Simulation summary

When Nb₂Co₃NiSi₄ [C222] is calculated with DFT (r2SCAN), the energy of mixing from NbNi2Si2 and NbCo2Si2 in the I4/mmm structure is 6.577 meV/atom, the Poisson's ratio (Hill average) is 0.280, the longitudinal speed of sound in a polycrystal is 7.212 km/s, the transverse speed of sound in a polycrystal is 3.989 km/s and the elastic Debye temperature is 568.2 K.